Formula & System & Functional & Remark & Result \\
\hline
beta-Si3N4 & nitrogen vacancy (V_N), on the N site with 3 Si neighbours at a mean 1.73 Å, net spin 1 μB at charge +2 and 0 μB at charge +1 & HISS & one charge is never the lowest (negative U); such values missed their lab check & relaxation energy in charge state +2, from the equilibrium geometry of charge state +1 1.52 eV; S (q = +2, from the q = +1 geometry) 45; effective phonon energy ħΩ in charge state +2, along the +2/+1 configuration coordinate 30 meV; relaxation energy in charge state +1, from the equilibrium geometry of charge state +2 1.79 eV; S (q = +1, from the q = +2 geometry) 41; effective phonon energy ħΩ in charge state +1, along the +2/+1 configuration coordinate 40 meV \\
tricarbonyl(1,3-cyclohexadiene)ruthenium adsorbed on bare RuO2(110) & coverage 0.85 per nm², intact & rev-vdW-DF2 & partly dissociated, with a bond stretched by over 18% & shortest interfacial C-O bond, adsorbate C to substrate O 1.34 angstrom \\
gaseous RhI3 & name: rhodium triiodide & PBE0-D3(BJ)//ωB97X-D3(BJ) & not checked against measurements; a ground state's spin is unsure & IP_vert 8.50 eV; adiabatic ionization energy (rearranged cation) 8.62 eV; adiabatic electron affinity E_ea 3.82 eV \\
F_i defect in amorphous In-Ga-Zn oxide, cation ratio In:Ga:Zn = 2:2:1 & at a site where it rests at charge -1 as a fluoride ion, with F bonded to Zn at 2.09 Å, In at 2.27 Å, In at 2.32 Å, Fermi level at the conduction band minimum, against ½F2 & DFT-HSE06 & a learned potential made the glass; not checked against measurements; one site in one model & E_f (q = -1) -3.31 eV \\